shorted metal-ferroelectric-metal structure of Pca2_1 HfO2(001) with Ir(111) as top and bottom electrodes, single-domain slab with 8 cation planes, fcc iridium strained to fit it, atomically abrupt interfaces, polarization measured from the cubic fluorite structure | TASK on r2SCAN+rVV10 geometries (remark: not checked against measurements; the electrode is strained by up to 6.4%) | out-of-plane electric field in the film (negative if it opposes the polarization): 0.5 MV/cm
ferroelectric t-KNbO3(001) (P4mm) between (001)-oriented aluminum plates with no voltage across them, 17 cation planes thick, ending in NbO2, fcc Al strained to fit the film, abrupt single-domain model | PBEsol on r2SCAN+rVV10 geometries (remark: not checked against measurements; sensitive to the k-mesh; carriers spilled into the film in r2SCAN+rVV10, so barriers and fields reflect a pinned band edge, not the interface) | out-of-plane electric field in the film (negative if it opposes the polarization): 0.1 MV/cm
shorted metal-ferroelectric-metal structure of Pca2_1 HfO2(001) with Ti(0001) as top and bottom electrodes, hcp titanium constrained to the film's in-plane cell, film 8 cationic layers thick, one domain, sharp interfaces, polarization defined against the cubic fluorite parent | LDA on r2SCAN+rVV10 geometries (remark: not checked against measurements) | out-of-plane electric field in the film (negative if it opposes the polarization): -1.2 MV/cm
wurtzite AlN(0001) capacitor with N-terminated MoN(0001) electrodes under short-circuit boundary conditions, 8-cation-layer film, MoN electrodes (NiAs structure) strained to the film's lattice, monodomain, sharp interfaces | RPBE on r2SCAN+rVV10 geometries (remark: not checked against measurements; an electrode reconstructed) | out-of-plane electric field in the film (negative if it opposes the polarization): 4.1 MV/cm
SrIrO3(001)/wz-AlN(0001)/SrIrO3(001) heterostructure in short circuit with SrO electrode termination at both interfaces, 8 cation layers in the film, cubic perovskite-type SrIrO3 strained to the film's in-plane lattice, sharp-interface monodomain model | r2SCAN+rVV10 (remark: not checked against measurements; an electrode reconstructed; carriers spilled into the film in r2SCAN+rVV10, so barriers and fields reflect a pinned band edge, not the interface) | out-of-plane electric field in the film (negative if it opposes the polarization): -17.6 MV/cm
Al(001)/w-Al0.67Sc0.33N(0001)/Al(001) capacitor in short circuit, single-domain ordered-alloy slab with 8 cation planes, minority cations forming zigzag chains, fcc aluminum strained to fit the slab, atomically abrupt interfaces | TASK on r2SCAN+rVV10 geometries (remark: not checked against measurements; an electrode reconstructed) | out-of-plane electric field in the film (negative if it opposes the polarization): 4.6 MV/cm
FE HfO2(111) (Pca2_1) between V-terminated VN(111) plates with no voltage across them, tFE = 6 cation layers, B1-VN strained to the FE lattice, abrupt monodomain model, P vs. cubic fluorite | r2SCAN+rVV10 (remark: not checked against measurements; the electrode is strained by up to 7.3%; an electrode reconstructed) | out-of-plane electric field in the film (negative if it opposes the polarization): 1.1 MV/cm
Rh(110)/w-AlN(0001)/Rh(110) capacitor in short circuit, 8-cation-plane slab, fcc Rh epitaxially strained to the slab, atomically abrupt contacts, no domain walls | r2SCAN+rVV10 (remark: not checked against measurements) | out-of-plane electric field in the film (negative if it opposes the polarization): -6.1 MV/cm
shorted metal-ferroelectric-metal structure of Pca2_1 Hf0.5Zr0.5O2(111) with Ru(0001) as top and bottom electrodes, 6-cation-layer ordered-alloy film, hcp Ru coherently strained to it, single domain, abrupt interfaces, cubic fluorite as the polarization reference, 1/2 H added at the top contact per cation of the outermost layer, polarized downward | TASK on r2SCAN+rVV10 geometries (remark: not checked against measurements) | out-of-plane electric field in the film (negative if it opposes the polarization): 0.7 MV/cm
shorted capacitor of polar (Pca21) Hf0.5Zr0.5O2 (001) on Ti-ended TiN(111) and under W(110), 8 cation planes thick, ordered alloy, rock-salt TiN and bcc W strained to fit the film, abrupt single-domain model, polarization counted from cubic fluorite, polarized toward the top interface | PBEsol on r2SCAN+rVV10 geometries (remark: not checked against measurements) | out-of-plane electric field in the film (negative if it opposes the polarization): 3.9 MV/cm
ferroelectric t-BaTiO3(001) (P4mm) between (001)-oriented chromium plates with no voltage across them, 16 cation planes thick, ending in TiO2 below and BaO above, bcc Cr strained to fit the film, single domain, polarized away from the top interface | r2SCAN+rVV10 (remark: not checked against measurements; an interface reacted; carriers spilled into the film in r2SCAN+rVV10, so barriers and fields reflect a pinned band edge, not the interface) | out-of-plane electric field in the film (negative if it opposes the polarization): 1.5 MV/cm
a shorted capacitor of polar (Pca21) Hf0.5Zr0.5O2 (001) between Mo(110) electrodes, 8 cation planes thick, ordered alloy, bcc Mo strained to fit the film, single domain, polarization counted from cubic fluorite, with Si in place of all the outermost cations at its top interface, polarized away from the top interface | TASK on r2SCAN+rVV10 geometries (remark: not checked against measurements) | out-of-plane electric field in the film (negative if it opposes the polarization): 0.1 MV/cm
short-circuited thin-film capacitor of (001)-oriented P4mm PbTiO3 contacted by the SrO planes of two SrRuO3(001) electrodes, 9 cation planes thick, ending in TiO2, cubic perovskite SrRuO3 strained to fit the film, abrupt single-domain model, polarity named as it started | TASK on r2SCAN+rVV10 geometries (remark: not checked against measurements; the film is so thin that its interfaces distort its middle; the film lost most of its polarization as it relaxed; sensitive to spin) | out-of-plane electric field in the film (negative if it opposes the polarization): -0.2 MV/cm
short-circuited TaC(111)/Al0.67Sc0.33N(0001)/TaC(111) capacitor with a wurtzite film and C-terminated electrodes, tFE = 8 cation layers, ordered alloy (minority-cation zigzag chains), B1-TaC strained to match the FE, single domain, abrupt electrode/FE interfaces | r2SCAN+rVV10 (remark: not checked against measurements) | out-of-plane electric field in the film (negative if it opposes the polarization): 2.4 MV/cm
short-circuited TiN(111)/Al0.67Sc0.33N(0001)/TiN(111) capacitor with a wurtzite film and Ti-terminated electrodes, 8 cation planes thick, ordered alloy with zigzag chains of the rarer cation, at -1% biaxial strain, rock-salt TiN strained to fit the film, abrupt single-domain model | TASK on r2SCAN+rVV10 geometries (remark: not checked against measurements; the electrode is strained by up to 6.5%) | out-of-plane electric field in the film (negative if it opposes the polarization): 6.8 MV/cm
short-circuited ZrN(111)/Al0.75Sc0.25N(0001)/ZrN(111) capacitor with a wurtzite film and N-terminated electrodes, single-domain film of 8 cation layers, zigzag-chain ordering of the minority cation, NaCl-type ZrN coherently strained to the film | r2SCAN+rVV10 (remark: not checked against measurements; an electrode reconstructed; an interface reacted) | out-of-plane electric field in the film (negative if it opposes the polarization): -3.2 MV/cm
shorted metal-ferroelectric-metal structure of Pca2_1 Hf0.5Zr0.5O2(001) with W(110) as top and bottom electrodes, 8-cation-plane ordered alloy film, W (bcc) strained to match, abrupt contacts, up-polarized single-domain state, P vs. cubic fluorite, top contact with 1/2 added O per terminal cation | r2SCAN+rVV10 (remark: not checked against measurements) | out-of-plane electric field in the film (negative if it opposes the polarization): -0.7 MV/cm
shorted metal-ferroelectric-metal structure of Pca2_1 HfO2(111) with Ru(0001) as top and bottom electrodes, hcp ruthenium constrained to the film's in-plane cell, film 6 cationic layers thick, one domain, sharp interfaces, polarization defined against the cubic fluorite parent | TASK on r2SCAN+rVV10 geometries (remark: not checked against measurements) | out-of-plane electric field in the film (negative if it opposes the polarization): 1.5 MV/cm
ferroelectric Pca2_1 Hf0.5Zr0.5O2(001) film sandwiched between Ti-terminated TiN(111) electrodes under short-circuit conditions, t = 8 cation layers, ordered alloy, B1 TiN strain-matched to the film, abrupt monodomain model, P = 0 for cubic fluorite, 1/2 excess N per outermost cation at the top interface, P pointing from top to bottom | LDA on r2SCAN+rVV10 geometries (remark: not checked against measurements; the film became distorted at an interface) | out-of-plane electric field in the film (negative if it opposes the polarization): -3.3 MV/cm
short-circuited thin-film capacitor of (001)-oriented P4mm BaTiO3 contacted by the RuO2 planes of two SrRuO3(001) electrodes, BaO-terminated film of 17 cation planes under -2% biaxial strain, cubic perovskite SrRuO3 electrodes coherently strained to the film, sharp interfaces, monodomain | LDA on r2SCAN+rVV10 geometries (remark: not checked against measurements; sensitive to spin; carriers spilled into the film in r2SCAN+rVV10, so barriers and fields reflect a pinned band edge, not the interface) | out-of-plane electric field in the film (negative if it opposes the polarization): -3.5 MV/cm
(0001)-oriented wurtzite-type Al0.86Sc0.14N between Ru(0001) electrodes at zero bias, 8 cation layers thick, ordered alloy with zigzag minority-cation chains, hcp Ru strained to match the film, single domain, abrupt interfaces | PBEsol on r2SCAN+rVV10 geometries (remark: not checked against measurements) | out-of-plane electric field in the film (negative if it opposes the polarization): 1.8 MV/cm
ferroelectric t-PbTiO3(001) (P4mm) between (001)-oriented aluminum plates with no voltage across them, 17 cation planes thick, ending in TiO2, fcc Al strained to fit the film, abrupt single-domain model | RPBE on r2SCAN+rVV10 geometries (remark: not checked against measurements; sensitive to the k-mesh; carriers spilled into the film in r2SCAN+rVV10, so barriers and fields reflect a pinned band edge, not the interface) | out-of-plane electric field in the film (negative if it opposes the polarization): -0.5 MV/cm
Cu(111)/w-Al0.86Sc0.14N(0001)/Cu(111) capacitor in short circuit, single-domain ordered-alloy slab with 8 cation planes, minority cations forming zigzag chains, fcc copper strained to fit the slab, atomically abrupt interfaces | r2SCAN+rVV10 (remark: not checked against measurements) | out-of-plane electric field in the film (negative if it opposes the polarization): -0.6 MV/cm
shorted metal-ferroelectric-metal structure of Pca2_1 Hf0.5Zr0.5O2(111) with Co(0001) as top and bottom electrodes, tFE = 6 cation layers, ordered cations, hcp-Co strained to the FE lattice, abrupt monodomain model, P vs. cubic fluorite | LDA on r2SCAN+rVV10 geometries (remark: not checked against measurements) | out-of-plane electric field in the film (negative if it opposes the polarization): -0.1 MV/cm